DFT results

Formula & Space group & System & Method & Remark & Formation energy [eV per atom] & experiment \\
\hline
IrPt & R-3m, no. 166 & - & MACE-MPA-0 (machine-learned potential) & - & 0.08 & - \\
Sc6InN7 & R-3m, no. 166 & - & DFT (PBE) & - & -1.58 & - \\
Cu2ScAlO4 & P-3m1 & - & DFT (LDA) & - & -2.42 & - \\
Sc5InN6 & P2/m & - & DFT (PBE) & - & -1.50 & - \\
Al2B4N3P3 & P3m1 & - & DFT (LDA) & doubtful: it includes the strain energy of another functional's geometry & -0.06 & - \\
TiSSe & - & sheet & optB88-vdW & - & -1.35 & - \\
Ba2ZrHfO6 & P4/mmm, no. 123 & - & DFT (PBEsol) & - & -3.47 & - \\
TiPt2NiSi4 & Pm, no. 6 & - & DFT (PBE) & - & -0.52 & - \\
Zr2InC MAX phase & - & - & PET-MAD-S 1.6 (machine-learned potential) & - & -0.86 & - \\
ScInAlN3 & C2/m, no. 12 & - & SevenNet-l3i5 (machine-learned potential) & - & -0.83 & - \\
IrPt2PdSi4 & Pm, no. 6 & - & DFT (LDA) & doubtful: it includes the strain energy of another functional's geometry & -0.73 & - \\
Fe4PtNi3 & P4/mmm & - & DFT (PBE) & doubtful: it includes the strain energy of another functional's geometry & -0.09 & - \\
Sc3SbSe3Te3 & Pm & - & DFT (LDA) & - & -1.12 & - \\
YHf2Ta & Pmm2 & - & PET-OMat-S (machine-learned potential) & - & 0.23 & - \\
TiSnS4 & - & sheet & RPBE & doubtful: it includes the strain energy of another functional's geometry & -0.70 & - \\
YScN2 & P4/mmm & - & PW91 & - & -1.79 & - \\
Ni3Sb & P63/mmc, no. 194 & - & SevenNet-l3i5 (machine-learned potential) & - & -0.17 & Ni3Sb (δ, Pmmn): formation enthalpy -75.3 kJ/mol \\
Ca2Zn5O7 & R3m, no. 160 & - & vdW-DF-cx & - & -2.03 & - \\
copper antimony ditelluride (CuSbTe2) & P-4m2, no. 115 & - & SevenNet-0 (machine-learned potential) & - & -0.09 & - \\
stannite copper manganese tin sulfide & I-42m, no. 121 & - & DFT (PBEsol) & - & -0.41 & - \\
B6N5P & P-6m2, no. 187 & - & PBE+D3(BJ) & - & -0.52 & - \\
W3Mo5N8 & P3m1 & - & DFT (PBE) & - & -0.35 & - \\
GeTa2C2Sn & P3m1, no. 156 & - & LAK & doubtful: it includes the strain energy of another functional's geometry & 0.38 & - \\
Ca3GeN & Pm-3m & - & DFT (PBEsol) & - & -0.79 & - \\
WMoC & I-4m2, no. 119 & - & DFT (PBEsol) & - & -0.09 & - \\
ReSTe & P-6m2, no. 187 & - & DFT (PBEsol) & doubtful: it includes the strain energy of another functional's geometry & 0.02 & - \\
CdZn2O3 & Cm & - & r²SCAN+rVV10 & doubtful: it includes the strain energy of another functional's geometry & -1.48 & - \\
GeSi7 & Cm, no. 8 & starting from the monoclinic Cm structure & DFT (PBEsol) & - & 0.01 & - \\
Cd3SeTe2 & I-4m2, no. 119 & - & r²SCAN+rVV10+SOC & - & -0.57 & - \\
HfTi5C3N3 & Cm, no. 8 & - & AM05 & doubtful: it includes the strain energy of another functional's geometry & -1.37 & - \\
Sn3Si5 & Cm, no. 8 & - & DFT (PBEsol) & - & 0.18 & - \\
GaAl4 & I4/mmm, no. 139 & - & MACE-MPA-0 (machine-learned potential) & - & 0.01 & - \\